Simulation summary

| Compound | Space group | System | Method | Remark | Result |
|---|---|---|---|---|---|
| Cd4HgTe2Se3 | Cm | -1.5% equibiaxial strain in (100) | HSE06 hybrid DFT | - | calculated smallest direct gap 0.566 eV |
| YCo2Zn | Pmma | - | DFT (PBEsol) | - | formation energy -0.2 eV per atom |
| TaMo2PtSe8 | P2/m | - | DFT-LDA | doubtful: it includes the strain energy of another functional's geometry | formation energy -0.4 eV per atom |
| Mn2IrCo2CuAl2 | P-4m2 | P-4m2-ordered, unlike-pair fraction 67% | r2SCAN meta-GGA | - | density of states within about 0.4 eV of the Fermi level 0.370 states/eV per atom; spin polarisation near the Fermi level 17.85 %; largest spin moment on one atom 3.427 μB |
| Rh3NiGa2 | P-3m1 | -2% [1-100] uniaxial strain | PBEsol+DMFT | - | largest lasting moment of a d shell in the paramagnet 0.572 μB; largest instantaneous moment of a d shell 1.189 μB; mass enhancement of the quasiparticles 1.827 |
| LiTiPb2O6 | I4/m | - | DFT (PBEsol) | - | volume 12 Å³ per atom |
| TeSe2 | R-3m | - | HLE17 | - | calculated band gap 0.3 eV |
| Zr2Ti5C3N4 | R3m | +2.4% equibiaxial strain in (0001) | GFN1-xTB (tight binding) | doubtful: the cell isn't fully relaxed | volume 10 Å³ per atom |